First-principles data

| compound | symmetry | case | method | result |
|---|---|---|---|---|
| GeSi2C2Sn | Imm2 | at 6 GPa | DFT-PBEsol | D(E) averaged from about 0.2 eV below to about 0.2 eV above EF 0.233 states/eV per atom |
| CsF | Fm-3m | lattice parameters set to TlF values | DFT-r2SCAN | CBM effective mass 0.50 m_e |
| Al6Se5S | - | 2D sheet, biaxially strained in plane by +1% | DFT-PBEsol | E_vac − E_VBM 5.9 eV |
| YScTa2O8 | P2 | ε_[100] = -0.75%, uniaxial | MACE-MPA-0 (machine-learned potential) | volume 13 Å³/atom |